Simulation summary

harmonic transition-state theory on optB88-vdW//rev-vdW-DF2 gives the reaction Ir(Me-amd)(CO)* → Ir(CO)* + Me-amd* on Si-terminated IrSi(011) (axes b < a < c) (Me-amd: N,N'-dimethylacetamidinate) (remark: the same calculation in rev-vdW-DF2 missed its lab check on barriers) a log10 of the forward rate constant in s⁻¹ (200 °C) of 7.0, a log10 of the forward rate constant in s⁻¹ (300 °C) of 7.9, a log10 of the forward rate constant in s⁻¹ (400 °C) of 8.6 and a log10 of the backward rate constant in s⁻¹ (300 °C, per site at unit coverages) of 7.6. r2SCAN+rVV10 predicts that the reaction Hf(NEtMe)4 → HfC12H32N4(H)* (in which the surface's O-H bond parts, with what it took from the surface in brackets; Hf(NEtMe)4 = tetrakis(ethylmethylamido)hafnium) at a full inhibitor layer of acetylacetone (enol) (bound by Hacac + OH* → C5H7O2* + H2O; 3.3 per nm²), less one molecule per cell, on a-HfO2 slab with 6.7 surface OH per nm² (in-plane cell area 1.19 nm²) (remark: not checked against measurements; crowded by its periodic images; one patch of a glass that a learned potential made) has an activation barrier (from the adsorbed state) of 1.05 eV. RPBE//rev-vdW-DF2 predicts that scission of chemisorbed Ni(CO) into adsorbed Ni and adsorbed CO on Al/Ni-terminated NiAl(110) has an activation barrier from the adsorbed reactant of 0.85 eV. r²SCAN predicts that zinc- and tungsten-codoped wurtzite AlN, with 6.25% and 2.08% of cation sites occupied, respectively (stress-free, Al44Zn3WN48 SQS supercell, one configuration) has a longitudinal sound speed along c at open circuit of 10.12 km/s. HSE06 band edges on the r2SCAN+rVV10 line-up gives the short-circuited Pt/BaTiO3/Pt heterostructure (tetragonal P4mm film, all layers (001)-oriented) (9 cation planes thick, ending in BaO, fcc Pt strained to fit the film, abrupt single-domain model) (remark: this method missed its lab check; the film is so thin that its interfaces distort its middle) an electron barrier (interface that the polarization points away from) of 1.00 eV, an electron barrier (interface that the polarization points toward) of 1.26 eV, a hole barrier (interface that the polarization points away from) of 2.35 eV and a hole barrier (interface that the polarization points toward) of 2.09 eV. CCSD(T)//PBE0-D3(BJ) predicts that the gas-phase reaction ScCl2(SH) → ScCl2 + SH (remark: not checked against measurements) has a bond dissociation enthalpy at 298 K of 383.9 kJ/mol. PBEsol gives wurtzite GaN with Dy on 33.3% of the cation sites (stress-free, one quasi-random Ga32Dy16N48 cell) (remark: not checked against measurements) a longitudinal sound speed along c at open circuit of 5.66 km/s. HSE06 ΔSCF on r2SCAN+rVV10 geometries gives a C atom (in C2H6N; bonded to 3 H and N; one of 4 alike) of reacted Sn(NMe2)4 (split into C4H12Cl2N2Sn (with Cl2 from the slab, with no bond to the surface) and 2 × C2H6N (on Si)) on Cl/Si(100)-(2×1) (1 ML, one Cl per dimer atom) (coverage = 0.85/nm2) (remark: not checked against measurements; other products may be lower) a core-level C 1s binding-energy shift (relative to C bonded to 3 H and N in gaseous Sn(NMe2)4) of -0.64 eV. r2SCAN-D4//ωB97X-D3(BJ) gives the Ag(NH3) + Cl channel of gas-phase AgCl(NH3) dissociation (remark: not checked against measurements) a bond dissociation energy at 0 K of 4.23 eV. RPBE predicts that the Σ13 (111) twist grain boundary in fcc Rh (remark: the same calculation in r2SCAN missed its lab check) has a grain boundary energy of 0.600 J/m². rev-vdW-DF2 gives TiF4(ads) → TiF3(ads) + F(ads) on Al-terminated γ-TiAl(110) (remark: this method missed its lab check) an activation barrier from the adsorbed reactant of 1.06 eV and an energy of the transition state relative to the gas-phase reactant of -1.44 eV. HSE06 predicts that an O vacancy with added 2 H near the interface of amorphous SiO2 on amorphous InGaZnO4 (model 2) (5.7 Å into the amorphous SiO2 from interface 2) (remark: one site in one model; not checked against measurements) has a binding energy (positive if bound) relative to 2 separate atoms of interstitial H 5.0 Å into the amorphous SiO2 (Fermi level at the CBM of amorphous InGaZnO4) of 2.77 eV. CCSD(T)//ωB97X-D3(BJ) gives the ionizing electron–In(SiH3)2 collision producing In(SiH3) + SiH3⁺ + 2e in the gas phase (remark: not checked against measurements) a thermochemical threshold energy at 0 K of 9.27 eV. LAK ΔSCF on r2SCAN geometries predicts that an In atom (neighbours O at 2.10, 2.19, 2.22, 2.27 and 2.28 Å; H at 1.89 Å; nearest metal In at 3.24 Å; 1.89 Å from the defect) at an O vacancy holding two H (charge 0; as two H on metals; the missing O was bonded to 2 In and 2 Zn; nearest metals In at 2.2 Å, In at 2.2 Å, Zn at 2.6 Å, Zn at 3.1 Å and In at 3.7 Å) in amorphous 2:1:2 indium-gallium-zinc oxide (remark: not checked against measurements; a learned potential made the glass) has a core-level In 3d binding-energy shift (relative to its element's mean in the defect-free film) of -0.07 eV. LC-ωPBE-D3(BJ)/SMD//B3LYP-D4 predicts that the aqueous cleavage of the Ga-O bond of Ga(OH)F(H2O)-OGa(OH)2(H2O) (a cluster model of Ga2O3) by HF with H3O⁺ (3 further explicit waters, etchant at 1 mol/L, its parts already together, an alternative to the lowest path found, a path on which the metal first binds the new group) (remark: this method missed its lab check; the metal has fewer neighbors than in many solids, so may react far more easily than its film; the metal may hold too few waters; ωB97M-V's barriers on metals are below measured ones; forms with a further bridge, which can be much lower, were left out) has a Gibbs energy barrier at 25 °C (largest rise from the reactants or any minimum reached first) of 47.6 kJ/mol. rev-vdW-DF2 predicts that the elementary step CH3C(C)CHC(CH3)CHO* + O* → CH3C(C)CHC(CH3)CO* + OH* on Ru(0001) (remark: not checked against measurements) has a reaction energy (each species adsorbed separately) of 0.04 eV. a mean-field microkinetic model on r2SCAN+rVV10//rev-vdW-DF2 (worse than guessing on published processes) gives thermal atomic layer deposition of Ir on Ir(111) from Ir(acac)(CO)2 and H2O, with the metal precursor dosed first (doses: 10 Pa for 2 s then 100 Pa for 10 s, with 5 s purges, acac: acetylacetonate) (remark: this model missed its lab check; the model has no sink for the precursor's carbon, so any that stays limits growth; self-limited growth, with solid C favoured) a net Ir growth per cycle (200 °C) of 1.6 atoms/nm². r2SCAN+rVV10 predicts that F-covered Cu(111) at a coverage of 9.1 F atoms/nm², starting from the clean surface (0.66 nm² slab cell) has a number of broken back bonds in the cell of 0.0. transition-state theory on r2SCAN+rVV10 predicts that tetrakis(dimethylamido)titanium adsorbed on bare molybdenum(110) (in-plane cell area 1.12 nm²) has a Arrhenius activation energy of molecular desorption (250 °C) of 3.52 eV, a log10 of the prefactor of molecular desorption in s⁻¹ (250 °C) of 23.3, a log10 of the rate constant of molecular desorption in s⁻¹ (150 °C) of -18.6, a log10 of the rate constant of molecular desorption in s⁻¹ (250 °C) of -10.5, a log10 of the rate constant of molecular desorption in s⁻¹ (350 °C) of -5.1 and a log10 of the rate constant of molecular desorption in s⁻¹ (450 °C) of -1.2. r²SCAN gives θ-CuAl2 with P substituted on Al sites at the (101)[010] symmetric tilt grain boundary (substitutional at the most open Al site, one solute per 0.92 nm²) (remark: not checked against measurements; a lower structure of the clean boundary exists) a segregation energy from a substitutional site in bulk CuAl2 (negative if bound) of 0.06 eV. LDA predicts that calcium- and silicon-codoped wurtzite GaN, with 16.7% and 16.7% of cation sites occupied, respectively ((0001) thin film under -2% biaxial strain, one quasirandom Ga32Ca8Si8N48 supercell, monodomain state) (remark: not checked against measurements; functionals disagree widely) has a piezoelectric constant e33 of 0.53 C/m². RPBE//rev-vdW-DF2 gives SiH2Br2* → SiH2Br* + Br* on W(110) (remark: it probably has a faster way to split; further bonds break past the saddle) an activation barrier from the adsorbed reactant of 0.27 eV and an energy of the transition state relative to the gas-phase reactant of -1.56 eV. DD-RSH-CAM predicts that interstitial Ni in wurtzite CdSe in P63mc (remark: a lower state may be missing; spin-orbit coupling matters here, and is left out; less sure for a partly filled d or f shell; this method missed its lab check) has a transition level above valence band (+2/+1) of 1.59 eV and a transition level below conduction band (+2/+1) of 0.51 eV. PBEsol ΔSCF on HSE06 geometries predicts that an Al atom (bonded to 3 O at 1.79 to 1.86 Å and 1 Al at 2.69 Å; 1.6 Å from the defect's centre; 5.4 Å into the amorphous Al2O3 from the interface) at an O vacancy (charge 0; 5.8 Å into the amorphous Al2O3 from the interface) in a stack of Al2O3/cation-terminated In0.5Ga0.5As(001) (remark: atoms' shifts narrowly missed their lab check; one small model of the interface; the alloy is an ordered stand-in; the frozen core made Al's shifts 12% off in test molecules) has a core-level Al 2p binding-energy shift (relative to the same atom without the defect) of -0.77 eV, an initial-state part of the Al 2p shift (relative to the same atom without the defect) of -0.20 eV and a final-state (screening) part of the Al 2p shift (relative to the same atom without the defect) of -0.57 eV.